First-principles data

r²SCAN predicts that a Sc$_4$Si$_3$(310) slab (I$\bar{4}$3d) has a surface energy of 1.54 J/m².
Experiment gives FePd3 (Pm-3m) an ordered moment of 2.73 μB (Cu3Au type, for Fe, 300 K, neutron diffraction and magnetization) and a saturation moment per atom of 1 μB (Cu3Au type, approximate value). r²SCAN gives L12 FePd$_3$ a largest atomic moment of 3.57 μB, a magnetisation of 0.89 T, a size of the spin polarisation at Fermi level of 48 % and a lead of parallel spins over the best other order of 86 meV per magnetic atom.